First-principles data

Within SevenNet-l3i5 (machine-learned potential), AgCu3Ni2AlSn in Pmm2 (1 + 1 superlattice) is found to have a Θ<sub>D</sub> (elastic) of 284.1 K. Within PET-MAD-S 1.6 (machine-learned potential), ordered ThNBr<sub>0.5</sub>Cl<sub>0.5</sub> in P4mm (1 + 1 superlattice) is found to have a Θ<sub>D</sub> (elastic) of 267.8 K.